Calculated properties

Q: What does ωB97M-V//r2SCAN+rVV10 give for the reaction O-SiHMe2* + O3 → O-SiMe2(OOOH)* (oxidant's insertion; following O-H* + SiH2Me2 → O-SiHMe2* + H2; the grafted Si is bonded to one O of the surface) on OH-terminated α-cristobalite SiO₂(101), 4.9 single SiOH/nm² (1.63 nm² supercell) (remark: not checked against measurements)?
A: The E_ads before reaction (negative = bound) is -0.32 eV, the reaction energy from separated reactants to product is -4.13 eV and the reaction energy relative to the separated reactants, product at the best site found is -4.32 eV.

Task: estimate the harmonic transition-state theory on optB88-vdW//rev-vdW-DF2 result for the reaction CoCp(CO)2* → Co(CO)2* + (Cp)* on Si-terminated CoSi2(111) precovered with 6.1 I per nm² (supercell area of 1.49 nm²) (remark: the same calculation in rev-vdW-DF2 missed its lab check on clean surfaces' barriers; the layer rearranges into a higher form than its reference, and a lower one may exist; the search may have missed a lower arrangement of the layer; a lower path may have been missed; only an estimate, as no saddle converged; may be too fast, as any rise to the separated fragments isn't counted; DFT didn't follow the whole path).
Answer: log10 k_f(200 °C) in s⁻¹ -12.9, log10 k_f(300 °C) in s⁻¹ -8.7, log10 k_f(400 °C) in s⁻¹ -5.6 and log10 of the reactive uptake coefficient at 300 °C, excluding site blocking by the layer -20.1

Q: What does rev-vdW-DF2//r2SCAN+rVV10 give for the ligand transfer F* + HCl → Cl* + HF, which hands Cl to a top Hf atom (originally bonded to 6 F) on a-HfOF₂ (1.39 nm² supercell) (remark: r2SCAN+rVV10 missed its lab check on barriers; one site of one small amorphous model; the barrier may be largely the molecule's release from another site)?
A: The barrier height measured from the adsorbed state is 0.64 eV, the TS energy relative to separated reactants is 0.16 eV, the reverse barrier from the adsorbed products is 0.12 eV and the max_(i<j) (E_j − E_i) along the reaction path, including desorption is 0.75 eV.

Task: estimate the r2SCAN meta-GGA result for one impact of a neutral 5 eV H atom on Br-Si(100)(2×1) with one Si-Br bond on each dimer atom (0° incidence, line of flight 0.93 Å from Br located 2.1 Å above the top and 0.70 Å from Si located at the top, surface temperature 0 K, at the frame of greatest force on the projectile) (remark: not checked against measurements; one trajectory, not a mean).
Answer: E_pot − E_pot(slab at rest, projectile at ∞) 4.24 eV

Task: estimate the rev-vdW-DF2 result for the band of the Mo-O stretch of O bonded to Ge and Mo (one mode per cell) at the reacting site after the step MoO2Cl2 → MoO2Cl* + Cl* on clean p(2×2)-reconstructed Ge(100) surface with asymmetric dimers (1.3 nm² surface cell) (remark: not checked against measurements; the product may have lower forms).
Answer: per-cell infrared absorption intensity for light polarized normal to the surface 0.5 km/mol

Task: estimate the CCSD(T)//ωB97X-D3(BJ) result for the gas-phase ion-pair formation e⁻ + PCl2(OSiMe3) → PCl(OSiMe3)⁺ + Cl⁻ + e⁻ (remark: not checked against measurements).
Answer: minimum energy thermochemically required for the reaction at 0 K 7.06 eV

Task: estimate the DFT-LDA result for the AbBcA BaCcB to AbBcA CbAaC sliding transition in a bilayer of α-In₂Se₃-type In₂S₃ with the fourfold sides outward (anion sites in capitals, lowest plane first, at a biaxial strain of -4%) (remark: not checked against measurements).
Answer: monolayer (1L) 2D stiffness C11 104.7 N/m and monolayer (1L) 2D stiffness C12 46.0 N/m

Q: What does r2SCAN meta-GGA give for an O atom (bonded to 1 In and 3 Zn; 2.65 Å from the defect) at an O vacancy holding one H (charge -1; as H on metal; the missing O was bonded to 1 In and 3 Zn; nearest metals Zn at 1.6 Å, Zn at 1.9 Å, In at 2.1 Å, Zn at 2.5 Å and Zn at 3.1 Å) in indium zinc oxide (amorphous, 1 In per 5 Zn) (remark: not checked against measurements; a learned potential made the glass; it may ionize in a larger cell; metals trap two of the electrons, and in HSE06 such forms are almost never as stable as charge +1; without the cell's charged background, about 0.2 eV higher per unit of positive charge; with the core hole its sign may differ)?
A: The initial-state O 1s core-level binding energy shift relative to the O average in the defect-free film is -0.04 eV and the O 1s BE shift (initial state only, same atom, defective minus pristine) is -0.12 eV.

Q: What does PBEsol on HSE06 geometries give for the K_Ga defect in GaN (charge +1, spin 3/2, about Cs symmetry, nucleus: Ga with 4 N at 1.93 to 1.95 Å, 1.95 Å from the atom with the most spin) (remark: a state with opposed spins is lower; the ground state is unsure)?
A: The ⁶⁹Ga nuclear quadrupole coupling eQV_zz/h is 16.1 MHz and the spin density integrated over the atom's Voronoi cell is -0.004 electrons.

Task: estimate the B3LYP-D4/C-PCM result for the first intermediate in the aqueous cleavage of the Si-O bond of SiF-O at a corner of the cage Si4O6, whose other corners bear H (a cluster model of SiO2) by water (helped by H3PO4) (3 further explicit waters, etchant at 1 mol/L, associative path; at this point: adduct).
Answer: length of the Si–O bond to the leaving group 1.691 Å

Q: What does B3LYP-D4/C-PCM give for the second intermediate in the aqueous oxidation of the Si-Si bond of SiH3-SiH3 (a cluster model of silicon) by HO2⁻ (no further explicit waters, etchant at 1 mol/L, multistep oxidation; at this point: adduct)?
A: The Si–Si_LG distance (LG: leaving group) is 2.371 Å, the new Si–O bond length is 1.879 Å and the angle between the newly formed bond and the leaving-group bond is 86 °.

Q: What does r2SCAN+rVV10 give for one N2 molecule in Ga₂O₃ (amorphous) (at one cell's bottleneck, in a ring of 6 Ga and 6 O atoms, centred 1.78 Å from the nearest atom of the undisturbed glass, closest contact N to O 2.30 Å, at the transition state) (remark: a learned potential made the glass; bonds of the glass change; for the intact gas, which may also react with the glass; one of the path's saddles is unconfirmed, so the barrier may be too low; a lower path may be missing)?
A: The largest harmonic wavenumber of the guest species with the host immobilized is 2380 1/cm, the 2nd highest harmonic frequency of the guest (host atoms fixed) is 380 1/cm, the 3rd largest harmonic wavenumber of the guest species with the host immobilized is 320 1/cm, the harmonic wavenumber ν̃ of the 4th highest guest mode in a rigid glass matrix is 240 1/cm and the harmonic wavenumber ν̃ of the 5th highest guest mode in a rigid glass matrix is 190 1/cm.

Task: estimate the r2SCAN+rVV10 with HSE06 band edges result for Ga on Mo's site in 2H-MoTe2 in P63/mmc (remark: a charge may not be stable; this method missed its lab check).
Answer: lower limit of the stable charge states -2 e

Task: estimate the LAK on r2SCAN geometries result for a Ga atom (neighbours O at 1.84, 1.85 and 1.97 Å; nearest metal In at 2.99 Å; 2.13 Å from the defect) with the most spin in its sphere at an O vacancy with one H 3.1 Å away (charge 0; as a hydroxyl; the missing O was bonded to 1 In and 2 Ga; the metals nearest to the vacant site are Ga at 1.5 Å, Ga at 1.5 Å, Ga at 3.0 Å, In at 3.0 Å and In at 3.4 Å) in indium gallium oxide (amorphous, 1 In per 5 Ga) (remark: a learned potential made the glass; this form is never the stable one in HSE06).
Answer: local s spin magnetization inside the PAW sphere 0.198 electrons, p-orbital spin population in the atom's PAW sphere 0.143 electrons and d spin density integrated over the atom's PAW sphere -0.005 electrons

Task: estimate the rev-vdW-DF2 result for CH₃CCHCCH(ads) → CH₂CCHCCH(ads) + H(ads) on Al-terminated NiAl(100) (remark: not checked against measurements).
Answer: reaction energy for separately adsorbed reactants and products -0.02 eV

Task: estimate the r2SCAN + T-matrix and Boltzmann transport result for the Ni_Hf defect in monoclinic HfO₂ in No. 14 (defects with charge -2 and 2 unpaired electrons, no phonon scattering by free carriers, mean over crystal directions) (remark: this method missed its lab check on dopants that give free carriers; the defect's scattering is probably a little low; leaves out scattering by the defect's spin or reorientation; the host's anharmonic force constants fit less well than usual).
Answer: 300 K lattice thermal conductivity at a defect density of 1E17 cm-3 13.0 W/m-K, lattice thermal conductivity at 300 K for a defect concentration of 1 × 10¹⁸ cm⁻³ 13.0 W/m-K, lattice heat conductivity for 1 × 10¹⁹ defects per cubic centimeter at 300 K 12.8 W/m-K, lattice thermal conductivity (LTC) with 1 × 10^20 defects/cm^3 at T = 300 K 11.1 W/m-K and lattice thermal conductivity κ_L (300 K, 1e21 defects/cm³) 6.35 W/m-K

Task: estimate the optB88-vdW on rev-vdW-DF2 geometries result for an ordered monolayer of the thiol C18H38S (R-SH → RS* + ½ H2, R = octadecyl) on pristine Ti(0001) (surface density 5.39 molecules per nm², 2 in each cell) (remark: not checked against measurements; r2SCAN+rVV10's magnetism here may be an artefact; noisy by about 0.05 eV).
Answer: work function of the unfunctionalized surface 4.58 eV

Task: estimate the r2SCAN on HSE06 geometries result for Ga on Zr's site next to N on O's site in monoclinic ZrO2 in P21/c (charge +1, spin 1/2, on the O site with 3 Zr at a mean 2.09 Å, about C1 symmetry, nucleus: O with 3 Zr at 2.11 to 2.22 Å, 2.73 Å from the atom with the most spin) (remark: this charge is never the stable one).
Answer: electric quadrupole interaction constant eQV_zz/h of O-17 -0.30 MHz and spin density integrated over the atom's Voronoi cell 0.023 electrons

Q: What does r2SCAN on HSE06 geometries give for the Al_Y defect in bixbyite O₃Y₂ (charge +1, spin 1/2, on the Y site with 6 O at a mean 2.28 Å, about C1 symmetry, nucleus: Y with 6 O at 2.23 to 2.40 Å, 2.34 Å from the atom with the most spin) (remark: the isotropic part lacks core polarization)?
A: The isotropic part of the ⁸⁹Y hyperfine tensor is 5.33 MHz and the Y-89 axial HFCC b (A∥ = a_iso + 2b) is -0.18 MHz.

Task: estimate the RPBE//rev-vdW-DF2 result for the surface reaction HCOOH_ads → COOH_ads + H_ads on Ru(101̄5) with 8.9 × 10¹⁴ cm⁻² of preadsorbed O (supercell area of 1.35 nm²) (remark: the layer rearranges into a higher form than its reference, and a lower one may exist; the search may have missed a lower arrangement of the layer; any barrier to entering the layer is left out).
Answer: transition-state energy relative to the gas-phase reactant 0.81 eV

Q: What does B3LYP-D4/C-PCM give for the first transition state in the aqueous cleavage of the Si-Si bond of Si(OH)3-Si(SiH3)(GeH3)2 (a cluster model of SiGe) by HF (3 further explicit waters, etchant at 1 mol/L, associative path; at this point: Si-F forms and H transfer)?
A: The Si–Si_LG distance (LG: leaving group) is 2.338 Å, the modulus of the imaginary frequency ω_i is 152 1/cm, the length of the forming Si–F bond is 2.178 Å and the angle θ between the incipient bond and the bond to the leaving group (LG) is 80 °.

Task: estimate the DD-PBE0 on HSE06 geometries result for a Si_N-Hf_Si pair in beta-N₄Si₃ in No. 176 (charge -2, spin 1/2, on the N site with 3 Si at a mean 1.74 Å, about C1 symmetry, nucleus: N with 3 Si at 1.74 to 1.75 Å, 2.79 Å from the atom with the most spin).
Answer: isotropic ¹⁴N hfcc 11.1 MHz, ¹⁴N dipolar HFCC A_dip (A∥ = A_iso + 2A_dip) 2.10 MHz, e²Qq/h (¹⁴N) -2.39 MHz and spin density integrated over the atom's Voronoi cell 0.048 electrons

Task: estimate the r2SCAN meta-GGA result for a Hᵢ-v_O pair in MgO (charge +1, atom: O with 6 Mg at 2.08 to 2.14 Å, 2.9 Å from the defect) (remark: the H fills the vacancy).
Answer: ground-state partial charge on oxygen from Bader analysis -1.67 e and defect-induced change in the Bader charge on oxygen 0.00 e

Q: What does r2SCAN on HSE06 geometries give for a F_O-C_O pair in alpha-Al₂O₃ (charge 0, spin 1/2, about C1 symmetry, nucleus: O with 4 Al at 1.82 to 1.98 Å, 2.78 Å from the atom with the most spin)?
A: The electric quadrupole interaction constant eQV_zz/h of O-17 is 2.11 MHz and the spin density integrated over the atom's Voronoi cell is 0.037 electrons.

Q: What does r2SCAN+rVV10//rev-vdW-DF2 give for F transfer from adsorbed TiF₄ to the surface, leaving adsorbed TiF₃, on Si-terminated C54-TiSi₂(111) already bearing 3.7 N(CH₃)₂ per square nanometer (supercell area of 1.36 nm²) (remark: the same calculation in rev-vdW-DF2 missed its lab check on clean surfaces' barriers; the saddle has no imaginary mode on a rigid slab; the surface itself rearranges; the layer rearranges into a higher form than its reference, and a lower one may exist)?
A: The forward activation barrier from the adsorbed reactant is 0.20 eV, the transition-state energy relative to the gas-phase reactant is -0.19 eV and the ΔE_TS relative to the clean surface (gas-phase reference for both) is -0.08 eV.

Task: estimate the r2SCAN meta-GGA result for S at the Σ9 (114)[1-10] symmetric tilt grain boundary in bcc W (interstitial, 1.17 solute atoms per nm²).
Answer: d_min(S-W) 2.34 Å, Bader charge of the S solute -1.21 e and Δδ_n (normal expansion, relative to clean GB) 0.10 Å

Task: estimate the BEEF-vdW + harmonic transition-state theory on rescaled rev-vdW-DF2 geometries and vibrations result for outward diffusion of H at the Pd(111) surface (the most weakly bound atom of an adsorbed layer of 15.1 H atoms/nm² (9 per cell), with the others left on the surface, from its most stable site up to 2.15 Å deep to that on the surface, no tunneling) (remark: not checked against measurements).
Answer: log10 k (k in s⁻¹) at 200 °C 10.5, log10 k (k in s⁻¹) at 300 °C 10.9 and log10 k (k in s⁻¹) at 400 °C 11.1

Task: estimate the HSE06 on r2SCAN geometries result for an O atom (bonded to 4 In; 2.66 Å from the defect) at interstitial H (charge -1; as a hydroxyl; nearest metals In at 2.5 Å, In at 2.7 Å, In at 2.7 Å, In at 2.7 Å and In at 2.8 Å) in indium gallium oxide (amorphous, 2 In per 1 Ga) (remark: such values missed their lab check; a learned potential made the glass; metals trap two of the electrons, and in HSE06 such forms are almost never as stable as charge +1; includes a lasting rearrangement of the glass; the sign means little, as η is near 1).
Answer: ¹⁷O quadrupole coupling constant (C_Q) -2.51 MHz

Task: estimate the DD-PBE0 on HSE06 geometries result for a S_C-Mg_C pair in C in No. 227 (charge -1, spin 1/2, about Cs symmetry, nucleus: S with 3 C at 1.71 to 1.84 Å and 1 Mg at 2.12 Å, part of the defect and with the most spin) (remark: this charge is never the stable one; probably depends on the cell's size; the sign means little, as η is near 1).
Answer: quadrupole coupling constant (QCC) eQV_zz/h for sulfur-33 -23.9 MHz

Task: estimate the transition-state theory on RPBE with r2SCAN+rVV10's prefactor result for a single Ru adatom on one layer of pseudomorphic Zn on Cu(111) (remark: not checked against measurements; the adatom is only metastable, as it can enter the surface; the adatom is metastable, as it's lower once it enters or rearranges the surface; functionals disagree on its spin; the added element's arrangement is assumed; the prefactor is assumed, and may be tenfold off).
Answer: single-path rate of place exchange between adatom and surface atom at 25 °C 0.0024 s⁻¹, single-path rate of place exchange between adatom and surface atom at 100 °C 2.6 s⁻¹, single-path rate of place exchange between adatom and surface atom at 250 °C 7700 s⁻¹ and single-path rate of place exchange between adatom and surface atom at 400 °C 640000 s⁻¹

Q: What does r2SCAN meta-GGA give for a Zn atom (with a share of the trapped electrons; neighbours O at 1.95, 2.15 and 2.17 Å; nearest metal Zn at 2.40 Å; 1.77 Å from the defect) at an O vacancy holding one H (charge -1; as H on metal; the missing O was bonded to 4 Zn; nearest metals Zn at 1.6 Å, Zn at 1.8 Å, Zn at 1.8 Å, Zn at 2.3 Å and Zn at 3.1 Å) in amorphous indium gallium zinc oxide with an atomic ratio of In:Ga:Zn = 1:3:6 (remark: such values missed their lab check; a learned potential made the glass; metals trap two of the electrons, and in HSE06 such forms are almost never as stable as charge +1)?
A: The QCC C_Q for Zn-67 is -21.3 MHz and the η (EFG) is 0.72.

Q: What does optB86b-vdW on r2SCAN geometries give for the Mn_Ni defect in Al₃Ni₂ in No. 164 (element-rich limits at μ_i = μ_i(pure element) or where a vacancy formation energy reaches zero, other compounds neglected) (remark: not checked against measurements)?
A: The heat of solution of bulk manganese at the Ni-rich limit is 1.82 eV and the heat of solution of bulk manganese at the Al-rich limit is 0.27 eV.